With r²SCAN, we obtain for lithium diffusion along the Σ5 (310)[001] symmetric tilt grain boundary in fcc rhodium (remark: this method missed its lab check) a Li_Rh–V_Rh pair migration barrier along [001] of 1.10 eV and a Li_Rh–V_Rh pair migration barrier along [1-30] of 1.17 eV.